Calculated properties

In2Sn2BiSb (space group P-4m2) by r²SCAN (remark: doubtful: the cell and its end members may not have kept one structure) -> energy of mixing from InSnBi and InSnSb in the F-43m structure -2.256 meV/atom
In₄Sn₄Bi₃Sb (space group No. 215) by r2SCAN+rVV10+SOC (remark: doubtful: the cell and its end members may not have kept one structure) -> energy of mixing from InSnBi and InSnSb in the F-43m structure -2.376 meV/atom